DFT results

Q: What does PBEsol give for ScRh3B2 [P-62m]?
A: The magnetic moment is 0.00 μB per atom.

Task: estimate the r²SCAN result for LiAuSe [Fddd].
Answer: electronic permittivity 6.57

Task: estimate the HSE06 result for Li4ZnP2 [R3m].
Answer: magnetic moment 0.00 μB per atom

Q: What does r²SCAN give for Ni4Zn3Ge [Im-3m]?
A: The formation energy is -0.24 eV per atom.

Task: estimate the r2SCAN+D4 result for Ga2ICl7 [C2].
Answer: formation energy -1.11 eV per atom

Task: estimate the PBE result for MgPd2Sn [Fm-3m].
Answer: formation energy -0.66 eV per atom

Task: estimate the phonons alone in PBEsol, at 300 K result for Lu3SnC [Pm-3m].
Answer: mean free path of electrons at 300 K 8.3 nm

Q: What does r2SCAN+rVV10 give for K2AgAs [Cmcm]?
A: The magnetic moment is 0.00 μB per atom.

Task: estimate the PBEsol, of the electrons alone, at long wavelengths result for titanium(IV) oxide (TiO2) [C2/m].
Answer: refractive index 2.628 and birefringence 0.437
Measurements on TiO2 (phase not stated) find a refractive index of 2.5 (white pigment). Measurements on TiO2 (rutile, P42/mnm) find a size of the birefringence of 0.287 (mean value).

Q: What does r2SCAN+rVV10 give for K2Ba2Pt [R3m]?
A: The density is 3.32 g/cm³, the energy above competing phases is 62 meV/atom, the cohesive energy is 2.82 eV/atom and the states at Fermi level is 0.73 per eV per atom.

Task: estimate the Boltzmann equation in PET-MAD, on a structure that the potential relaxed and DFT didn't result for NaCdSb [P6_3mc] (temperature: 300).
Answer: share of the lattice thermal conductivity that is tunnelling between modes at 300 K by the Boltzmann equation in a learned potential 7 %, share of the heat-carrying phonons' scattering that is by four-phonon collisions at 300 K by the Boltzmann equation in a learned potential 9 % and free path beyond which half of the heat is carried at 300 K by the Boltzmann equation in a learned potential 17.1 nm

Q: What does r2SCAN's bands fitted to HSE06's (with spin-orbit coupling) give for magnesium orthogermanate (Mg2GeO4) [P4_122] (temperature: 300, bands: hse06, carriers: electrons, doping: 19)?
A: The band gap of the bands used, in HSE06 with spin-orbit coupling is 5.70 eV.

Task: estimate the DD-r2SCANH with spin-orbit coupling result for YCuS2 [P3m1].
Answer: calculated band gap 2.39 eV

Task: estimate the r²SCAN result for lutetium orthoniobate (LuNbO4) [P2/c].
Answer: density 7.80 g/cm³, energy above competing phases 5 meV/atom and cohesive energy 7.11 eV/atom

Q: What does r²SCAN give for Li3Sn [P6_3/mmc]?
A: The magnetic moment is 0.00 μB per atom.

Q: What does r²SCAN give for Hf6RuSb2 [P-62m]?
A: The magnetic moment is 0.00 μB per atom.

Q: What does r2SCAN+rVV10 give for RbTa2O2Cl4 [Pmm2]?
A: The formation energy is -2.09 eV per atom.

Task: estimate the r²SCAN result for CaPd2In [Fm-3m].
Answer: share of sunlight that a flat surface absorbs 29 %, plasmonic quality −ε1/ε2 at 633 nm 1.15, reflectance at 633 nm 67 % and transmittance of daylight through a film 10 nm thick 51 %

Q: What does a learned potential, quasi-harmonic to first order, on a structure that the potential relaxed and DFT didn't give for CaPt4Ge12 [Im-3]?
A: The thermal expansion along c at 300 K by a learned potential is 8.8 10⁻⁶/K.

Q: What does perturbation theory (r2SCAN) give for molybdenum(IV) selenide (MoSe2) [P6_3/mmc]?
A: The electronic permittivity, as AMSET was given it is 12.9.

Q: What does HSE06 give for Zr3N2I4 [P3m1]?
A: The calculated band gap is 0.00 eV.

Q: What does r2SCAN+rVV10 give for Sn2GeBr6 [R-3m]?
A: The magnetic moment is 0.00 μB per atom.

Q: What does r²SCAN give for YZn12 [I4/mmm]?
A: The shear modulus is 61 GPa and the Young's modulus is 151 GPa.

Task: estimate the G0W0@r2SCAN (with r2SCAN's spin-orbit coupling added) result for Ba2PBr [R-3m].
Answer: calculated least direct gap by G0W0 with spin-orbit coupling 2.30 eV and calculated excess of the least direct gap over the band gap by G0W0 with spin-orbit coupling 0.00 eV

Task: estimate the HSE06 result for HgZnAs4 [F222].
Answer: calculated band gap 0.27 eV

Q: What does r²SCAN give for Tl2Pd5Se4S2 [C2/m]?
A: The calculated band gap is 0.00 eV.

Q: What does PET-MAD, harmonic (on a structure that the potential relaxed and DFT didn't) give for tetragonal platinous oxide?
A: The lowest optical phonon at Γ (negative if imaginary) by a learned potential is 147 cm⁻¹, the highest phonon at Γ without the LO shift by a learned potential is 677 cm⁻¹, the lowest phonon among the waves that double the cell (negative if imaginary) by a learned potential is 54 cm⁻¹, the most imaginary phonon (negative, or 0 if there is none) by a learned potential is 0 cm⁻¹, the top of the phonon spectrum by a learned potential is 683 cm⁻¹ and the mean phonon frequency by a learned potential is 370 cm⁻¹.
Experimentally, it has a highest zone-centre phonon of 657 cm⁻¹ (B1g, highest of Raman-active modes only, Raman scattering).

Task: estimate the r2SCAN+rVV10 result for SrCo2SiP [I4mm].
Answer: formation energy -0.66 eV per atom

Task: estimate the r²SCAN result for CaThNb2O8 [C2].
Answer: formation energy -3.39 eV per atom

Task: estimate the r²SCAN result for LaCuSi [P-6m2].
Answer: phonon-limited resistivity at 300 K 63.3 μΩ cm

Q: What does Slack's formula on r2SCAN's elastic constants give for Rb4UO5 [I4]?
A: The lattice thermal conductivity at 300 K by Slack's formula is 1.2 W/(m K).

Q: What does r²SCAN give for Ba3Hf3O6(BO3)2 [P-62m]?
A: The volume is 14.3 Å³ per atom.